Calculated properties

r2SCAN+U run on K4Ni3F10 in I4/mmm finished: B_0 = 69 GPa
r2SCAN run on Sc5HfTi2N8 in C2/m finished: B_0 = 240 GPa
r2SCAN run on KMnCrO4F in Pna21 finished: B_0 = 38 GPa
r2SCAN run on RbK3Mg2Sb2 in P4mm finished: B_0 = 11 GPa
r2SCAN run on BiScO3 in R3c finished: B_0 = 84 GPa
r2SCAN+rVV10 run on BiWSbO6 in Pca21 finished: B_0 = 62 GPa
r2SCAN run on KIr3Te8 in P-1 finished: B_0 = 33 GPa
r2SCAN+U run on CrVO4 in C2/m finished: B_0 = 160 GPa; vs lab value: CrVO4 (CrVO4-type, Cmcm): bulk modulus = 63 GPa
r2SCAN run on LaMn2NTe2 in Pmmn finished: B_0 = 50 GPa
r2SCAN run on AuBe2 in P63/mmc finished: B_0 = 160 GPa
r2SCAN+rVV10 run on Pd2HfS6 in P3m1 finished: B_0 = 43 GPa
r2SCAN run on PbBi2Si3O9(TeO3) in P213 finished: B_0 = 65 GPa